r2SCAN+rVV10 run on SrIn2P2 (P63/mmc) finished: donor level depth EC − ED (hydrogenic model) = 6.2 meV, hydrogenic donor radius = 74.2 Å, static dielectric constant for point-charge screening = 15.6
r2SCAN meta-GGA run on Y2O2Te (P-3m1) finished: donor level depth EC − ED (hydrogenic model) = 51.0 meV, hydrogenic donor radius = 9.7 Å, static dielectric constant for point-charge screening = 14.5
r2SCAN meta-GGA run on Zn3AlAsSe3 (C2221) finished: donor level depth EC − ED (hydrogenic model) = 19.8 meV, hydrogenic donor radius = 36.9 Å, static dielectric constant for point-charge screening = 9.8
r2SCAN meta-GGA run on LiAlC (P4/nmm) finished: donor level depth EC − ED (hydrogenic model) = 43.5 meV, hydrogenic donor radius = 13.1 Å, static dielectric constant for point-charge screening = 12.2
r2SCAN meta-GGA run on Bi3AsO6 (P21) finished: donor level depth EC − ED (hydrogenic model) = 8.8 meV, hydrogenic donor radius = 27.1 Å, static dielectric constant for point-charge screening = 30.4
r2SCAN meta-GGA run on NaAlSe2 (I4/mcm) finished: donor level depth EC − ED (hydrogenic model) = 23.45 meV, hydrogenic donor radius = 24.6 Å, static dielectric constant for point-charge screening = 12.5
r2SCAN meta-GGA run on GaAlO3 (R-3) finished: donor level depth EC − ED (hydrogenic model) = 43.5 meV, hydrogenic donor radius = 13.9 Å, static dielectric constant for point-charge screening = 11.8
r2SCAN+rVV10 run on Hg4Zn3BeSe8 (C2) finished: donor level depth EC − ED (hydrogenic model) = 4.1 meV, hydrogenic donor radius = 112.0 Å, static dielectric constant for point-charge screening = 15.6
r2SCAN+rVV10 run on Ba3Al2As4 (Pnma) finished: donor level depth EC − ED (hydrogenic model) = 54.8 meV, hydrogenic donor radius = 7.6 Å, static dielectric constant for point-charge screening = 17.7
r2SCAN meta-GGA run on Ga3SiCN3 (Pm) finished: donor level depth EC − ED (hydrogenic model) = 37.8 meV, hydrogenic donor radius = 18.9 Å, static dielectric constant for point-charge screening = 10.1
r2SCAN meta-GGA run on CaMgZnP2 (P2/m) finished: donor level depth EC − ED (hydrogenic model) = 22.5 meV, hydrogenic donor radius = 19.5 Å, static dielectric constant for point-charge screening = 15.7
r2SCAN+rVV10 run on monoclinic GaTe (C2/m) finished: donor level depth EC − ED (hydrogenic model) = 38.3 meV, hydrogenic donor radius = 17.3 Å, static dielectric constant for point-charge screening = 10.5
r2SCAN meta-GGA run on Ge2Si (P-42m) finished: donor level depth EC − ED (hydrogenic model) = 8.0 meV, hydrogenic donor radius = 63.9 Å, static dielectric constant for point-charge screening = 14.1
r2SCAN meta-GGA run on Cd3BeO4 (Pmn21) finished: donor level depth EC − ED (hydrogenic model) = 27.3 meV, hydrogenic donor radius = 25.2 Å, static dielectric constant for point-charge screening = 10.4
r2SCAN meta-GGA run on spinel CdAl2S4 finished: donor level depth EC − ED (hydrogenic model) = 63.8 meV, hydrogenic donor radius = 10.6 Å, static dielectric constant for point-charge screening = 10.7
r2SCAN+rVV10 run on LiIn2AsSe2 (I-4m2) finished: donor level depth EC − ED (hydrogenic model) = 15.2 meV, hydrogenic donor radius = 45.5 Å, static dielectric constant for point-charge screening = 10.4